DFT results

Q: What does r²SCAN+rVV10 give for Er on the B site in hexagonal BN?
A: The N_unpaired (excluding 4f, q = +1) is 1, the N_unpaired (excluding 4f, q = 0) is 0.0 and the N_unpaired (excluding 4f, q = -1) is 1.